First-principles data

Compound, Symmetry, Functional, "m*_DOS,h [mₑ]", Hole effective density of states (Nv) at room temperature [cm^-3], ΔE(VB1–VB2) [eV]
KH2SI, Pmma, r2SCAN+rVV10, 3.7, 1.8e+20, 0.00